Formula, System, Theory, Remark, Result
formation of Al(N(CH₃)₂)2Cl* and CoCl* from Al(N(CH₃)₂)2* and CoCl₂* on the Al/Co termination of CoAl(110), -, RPBE//rev-vdW-DF2, this method puts whole depositions too far uphill; the program warned about an electronic state, ΔE_rxn (species adsorbed separately) -0.90 eV
"Ir (111) surface, no adsorbates", "etch step Cl2(g) → Cl (on 1 Ir) + Cl (on 3 Ir) (Cl2 breaking its Cl-Cl bond), surface area of 1.02 nm² per cell", r2SCAN+rVV10, not checked against measurements, reaction energy from the separated reactants to the product -3.67 eV
amorphous MoO3 with 4.1 OH per nm² (a model of molybdenum's native oxide), "reaction Hf(OtBu)4 → Hf(OtBu)3* + OtBu* (Hf(OtBu)4 = tetrakis(tert-butoxo)hafnium), 1.46 nm² cell", r2SCAN+rVV10, not checked against measurements; one patch of a glass that a learned potential made, adsorbed-product state energy with respect to the isolated reactants -1.89 eV
*SiBr₂(CH₃)₂ → *SiBr(CH₃)₂ + *Br over Mo(110), -, RPBE//rev-vdW-DF2, not checked against measurements, ΔE_rxn (species adsorbed separately) 0.18 eV
reaction Ru(chd)* → Ru(cyclo[CH2CHCHCHCHCH])* + H* on Ru(0001), "chd: 1,3-cyclohexadiene", rev-vdW-DF2, this method puts whole depositions too far uphill, ΔE_rxn (species adsorbed separately) -0.44 eV
the reaction CH2CH(O)CH2NC* → CH2CHCH2NC* + O* on Ni-terminated δ-Ni2Si(100) (axes b < a < c), -, optB88-vdW//rev-vdW-DF2, not checked against measurements, ΔE_rxn (species adsorbed separately) -0.72 eV
Si(100)-(2×1) passivated with one I per dimer atom (two per dimer), "etch step (*Si)2(*SiI)SiI + I2(g) → (*Si)2SiI2 + *SiI2 (I2 breaking the Si-Si dimer bond), surface area of 1.18 nm² per cell", rev-vdW-DF2//r2SCAN+rVV10, "not checked against measurements; a ligand bridges two atoms, which the equation doesn't show; includes the strain of a crowded layer; other bonds change too", reaction energy from the separated reactants to the product 1.86 eV
native copper oxide modeled as Cu₂O(100) with 5.6 bridging OH nm⁻², "reaction O-H* + Hf(NEtMe)4 → O-Hf(NEtMe)3* + HNEtMe (Hf(NEtMe)4 = tetrakis(ethylmethylamido)hafnium), A = 1.43 nm² per cell", HSE06-D3(BJ)//r2SCAN+rVV10, not checked against measurements, adsorbed-product state energy with respect to the isolated reactants -2.45 eV; energy of the separated products relative to the separated reactants -2.04 eV; desorption energy of the gaseous by-product 0.41 eV
amorphous SiO2 with 4.1 OH per nm², "reaction C5H13O2Si* + H* → C3H8 + C2H6O2Si* at a full inhibitor layer of trimethoxy(propyl)silane (bound by Si(nPr)(OMe)3 + H* → SiC5H13O2* + CH4O; 2.8 per nm²), 1.45 nm² cell", optB88-vdW//r2SCAN+rVV10, r2SCAN+rVV10 missed its lab check on layers' densities and losses; one patch of a glass that a learned potential made; the slab has a lower form, "heat of reaction at the DFT energy level (ΔE), to adsorbed products -0.76 eV; reaction energy with products at infinite separation -0.49 eV; desorption energy of the gaseous by-product 0.27 eV"
clean TiN(100), "reaction MoF6 → MoF6* (between the inhibitors) at a full inhibitor layer of butanal (bound by butanal → C4H7O* + ½ H2; 5.6 per nm²), A = 1.78 nm² per cell", r2SCAN+rVV10, not checked against measurements, adsorbed-product state energy with respect to the isolated reactants -3.45 eV
"hydrogenated amorphous silicon carbonitride (a-SiCN:H, 39 at.% H, Si₃₆N₂₂C₂₈H₅₄ cell)", "reaction Si-H + NH3 → Si-NH2 + H2 of one molecule with one Si-H bond, at one 1.49 Å bond picked for a low product, with the attacked Si bonded to 1 H, 2 N and 1 C, and the leaving H to 1 Si", r2SCAN+rVV10, this method missed its lab check on reaction energies; the glass is a bond-switching model, "reaction energy (relative to the gas-phase molecule and pristine glass, by-product in the gas phase, negative if exothermic) -0.71 eV"
the reaction NbF5* + SiH3* → NbF4* + SiH3F* on Si-terminated NbSi2(10-12), -, optB88-vdW//rev-vdW-DF2, this method puts whole depositions too far uphill, ΔE_rxn (species adsorbed separately) -0.53 eV